According to r2SCAN, from the optical spectrum, BaMg2Pb2 (I4/mmm) has a plasma energy of the free electrons of 2.70 eV.
At the r2SCAN+rVV10 level, LiYCl2 (#194) shows a net magnetic moment of 0.00 μB/atom.